First-principles data

When ordered Ba0.5Sr0.5ZrO3(100) surface (I-42m, tetragonal) (5.8 Å thin film) is calculated with TPSS (remark: doubtful: it includes the strain energy of another functional's geometry), the surface energy is 0.96 J/m².
We ran r²SCAN+rVV10 on the (110) surface of WMo2Cr (P4/mmm) (8.7 Å film) and found that its surface energy is 3.51 J/m².
When ordered Mg0.25Zn0.75Se0.75Te0.25(11-20) surface (P3m1, trigonal) (6.2 Å thin film) is calculated with HISS (remark: doubtful: it includes the strain energy of another functional's geometry), the surface energy is 0.37 J/m².
We ran r2SCAN on Mg2Pd3Sn2(11-20) surface (R3m, rhombohedral) (6.7 Å thin film) and found that its surface energy is 1.02 J/m².
When the (110) surface of AgCu4 (P4/nmm) (7.6 Å film) is calculated with EAM (force field), the surface energy is 1.17 J/m².
We ran AM05 on the (001) surface of FeAlGe (P4/nmm) (10.9 Å film) (remark: doubtful: it includes the strain energy of another functional's geometry) and found that its surface energy is 1.55 J/m².
We ran HSE06 on the (100) surface of Ni4Zn (I4/m) (8.3 Å film) (remark: doubtful: it includes the strain energy of another functional's geometry) and found that its surface energy is 1.50 J/m².
We ran PET-OMAD-S (machine-learned potential) on Ca2CdBi2(100) surface (Cmc2_1, orthorhombic) (4.7 Å thin film) and found that its surface energy is 0.66 J/m².
When the (110) surface of Pt3Zn2 (P4/mmm) (7.9 Å film) is calculated with MACE-MPA-0 (machine-learned potential), the surface energy is 1.54 J/m².
We ran HSE06 on Fe2Co3Ge(10-10) surface (P-3m1, trigonal) (3.4 Å thin film) (remark: doubtful: it includes the strain energy of another functional's geometry) and found that its surface energy is 2.28 J/m².
When Sb3Te2Se2(110) surface (C2/m, monoclinic) (12.2 Å thin film) is calculated with r2SCAN, the surface energy is 0.17 J/m².
When the (100) surface of RbLi2F3 (I4/mmm) (5.8 Å film) is calculated with r2SCAN, the surface energy is 0.49 J/m².